crystal, space group, method, result
K2HfI6, C2/m, HSE06 hybrid DFT, calculated band gap 3.1 eV
O3-VNaO2, -, r2SCAN meta-GGA, shear modulus 85 GPa; Young's modulus 208 GPa